Calculated properties

Within harmonic transition-state theory on rev-vdW-DF2, the reaction Mo(PhEt)* → Mo(cyclo[C(CHCH3)CHCHCHCHCH])* + H* on Mo(110) (PhEt: ethylbenzene) (remark: this method missed its lab check on barriers) is found to have a log10 of the forward rate constant in s⁻¹ (200 °C) of 9.0, a log10 of the forward rate constant in s⁻¹ (300 °C) of 9.6, a log10 of the forward rate constant in s⁻¹ (400 °C) of 10.1 and a log10 of the backward rate constant in s⁻¹ (300 °C, per site at unit coverages) of 4.4.
the reaction Al(Me-amd)(CH3)* → Al(Me-amd)* + CH3* on Ru(0001) (Me-amd: N,N'-dimethylacetamidinate) was studied in harmonic transition-state theory on r²SCAN+rVV10//rev-vdW-DF2 (remark: the same calculation in rev-vdW-DF2 missed its lab check on barriers; no saddle, as the path falls straight to the products), where its log10 of the forward rate constant in s⁻¹ (200 °C) equals 9.9, its log10 of the forward rate constant in s⁻¹ (300 °C) equals 10.8, its log10 of the forward rate constant in s⁻¹ (400 °C) equals 11.3 and its log10 of the backward rate constant in s⁻¹ (300 °C, per site at unit coverages) equals 11.8.